Computed values

* Cu2YMg2Ge2 (R-3m), Ge-site Sn (Sn_Ge), 1 out of 8: LDA (remark: doubtful: it includes the strain energy of another functional's geometry) substitution energy E_sub 0.53 eV
* Pd2BaP (I41/amd), Pd-site Au (Au_Pd), 1 out of 16: MACE-MPA-0 (machine-learned potential) substitution energy E_sub 0.17 eV